Calculated properties

## the gas-phase protolysis HfF4 + HBr → HfBrF3 + HF
CCSD(T)//ωB97X-D3(BJ) results
remark: the same calculation in ωB97M-V missed its lab check on activation energies; the saddle lies below the separated products; its basis overbinds saddles with such heavy atoms, so the barrier is probably too low
activation enthalpy at 298 K (from separated reactants, singlet path): 11.7 kJ/mol

## gas-phase silylation reaction Zr(N(CH3)2)4 + Si2H6 → Zr(N(CH3)2)3(SiH3) + SiH3N(CH3)2
PW6B95-D3(BJ)//ωB97X-D3(BJ) results
remark: not checked against measurements; the saddle lies below the separated products
activation enthalpy at 298 K (from separated reactants, singlet path): 22.9 kJ/mol

## gas-phase conversion of TiCl4 to Ti(PH2)Cl3 via protonolysis by PH3 with release of HCl
CCSD(T)//ωB97X-D3(BJ) results
remark: the same calculation in ωB97M-V missed its lab check on activation energies; its basis overbinds saddles with such heavy atoms, so the barrier is probably too low
activation enthalpy at 298 K (from separated reactants, singlet path): 157.3 kJ/mol

## gas-phase reaction Mo(MeCp)(CO)(NO) + C6H5OH → MoH(OC6H5)(MeCp)(CO)(NO), second reactant: a molecular model of a phenolic hydroxyl; surface modeled: an oxidised carbon mask, or a resist
PBE0-D3(BJ)//ωB97X-D3(BJ) results
remark: not checked against measurements
activation enthalpy at 298 K (from separated reactants, singlet path): -26.3 kJ/mol

## gas-phase conversion of Ru(OH)2F3 to Ru(OH)3F2 via protonolysis by H2O with release of HF
ωB97M-V//ωB97X-D3(BJ) results
remark: this method missed its lab check on activation energies
activation enthalpy at 298 K (from separated reactants, doublet path): 1.8 kJ/mol

## the gas-phase protolysis Ni(Me-amd)2 + N2H4 → Ni(Me-amd)(NH2NH) + HMe-amd, HMe-amd: N,N'-dimethylacetamidine, Me-amd: N,N'-dimethylacetamidinate
r²SCAN-D4//ωB97X-D3(BJ) results
remark: the same calculation in ωB97M-V missed its lab check on activation energies; the saddle lies below the separated products
activation enthalpy at 298 K (from separated reactants, singlet path): -53.1 kJ/mol

## exchange reaction Ti(CH3)I3(g) + Al(CH3)3(g) → Ti(CH3)2I2(g) + Al(CH3)2I(g)
ωB97M-V//ωB97X-D3(BJ) results
remark: not checked against measurements; the saddle lies below the separated products; a lower saddle may exist
activation enthalpy at 298 K (from separated reactants, singlet path): -7.7 kJ/mol

## gas-phase conversion of SiH2I2 to SiH2BrI via protonolysis by HBr with release of HI
r²SCAN-D4//ωB97X-D3(BJ) results
remark: the same calculation in ωB97M-V missed its lab check on activation energies
activation enthalpy at 298 K (from separated reactants, singlet path): 127.7 kJ/mol

## vapor-phase abstraction reaction of SiCl(CH3)3 with chlorine atoms producing SiCl(CH2)(CH3)2 and HCl
PBE0-D3(BJ)//ωB97X-D3(BJ) results
remark: the same calculation in ωB97M-V missed its lab check on activation energies; the saddle lies below the separated products
activation enthalpy at 298 K (from separated reactants, doublet path): -28.9 kJ/mol

## exchange reaction WH(CH3)5(g) + SiH4(g) → WH2(CH3)4(g) + SiH3CH3(g)
PW6B95-D3(BJ)//ωB97X-D3(BJ) results
remark: not checked against measurements
activation enthalpy at 298 K (from separated reactants, singlet path): 23.3 kJ/mol

## gas-phase conversion of Ta(CH3)3Cl2 to Ta(CH3)2BrCl2 via protonolysis by HBr with release of CH4
CCSD(T)//ωB97X-D3(BJ) results
remark: the same calculation in ωB97M-V missed its lab check on activation energies; its basis overbinds saddles with such heavy atoms, so the barrier is probably too low
activation enthalpy at 298 K (from separated reactants, singlet path): 21.8 kJ/mol

## the gas-phase protolysis MoF6 + CH3CH2OH → Mo(CH3CH2O)F5 + HF
r²SCAN-D4//ωB97X-D3(BJ) results
remark: the same calculation in ωB97M-V missed its lab check on activation energies
activation enthalpy at 298 K (from separated reactants, singlet path): 24.8 kJ/mol